glassy HfO$_{2}$, reaction Hf-O + H2S → Hf-SH + H-O of one molecule with one Hf-O bond, site: 2.28 Å Hf–O bond (typical), attacked Hf CN 8 (O), leaving O with 4 Hf neighbours at 90°, 97° and 100° to the bond, end point of the reaction by r²SCAN+rVV10 (remark: a learned potential made the glass; other bonds change too; the molecule falls apart with no barrier) → distance of the departing oxygen atom from the attacked hafnium atom 2.85 Å, distance of the molecule's sulfur atom from the attacked hafnium atom 2.55 Å, S–H distance (S from the molecule, H the transferred atom) 3.37 Å, interatomic distance between the departing O and the migrating H 1.05 Å
amorphous HfSiO4, reaction Hf-O + CH3OH → Hf-OCH3 + H-O of one molecule with one Hf-O bond, at one 1.98 Å bond picked for a low transition state, with the attacked Hf bonded to 6 O, and the leaving O to 1 Si and 1 Hf at an angle of 142° to the bond, with the molecule beside it, before it reacts by r²SCAN+rVV10 (remark: a learned potential made the glass; other bonds change too) → distance of the departing oxygen atom from the attacked hafnium atom 2.03 Å, distance of the molecule's oxygen atom from the attacked hafnium atom 2.30 Å, O–H distance (O from the molecule, H the transferred atom) 0.99 Å, interatomic distance between the departing O and the migrating H 2.28 Å
glassy HfAl$_{2}$O$_{5}$, reaction Hf-O + H2 → Hf-H + H-O of one molecule with one Hf-O bond, at one 2.09 Å bond picked for a low transition state, with the attacked Hf bonded to 6 O, and the leaving O to 2 Al and 1 Hf at angles of 99° and 111° to the bond, with the molecule beside it, before it reacts by r²SCAN+rVV10 (remark: a learned potential made the glass) → distance of the departing oxygen atom from the attacked hafnium atom 2.09 Å, Hf–H distance (attacked atom to the molecule's attacking atom) 3.19 Å, distance between the molecule's attacking and transferred hydrogen atoms 0.75 Å, interatomic distance between the departing O and the migrating H 1.87 Å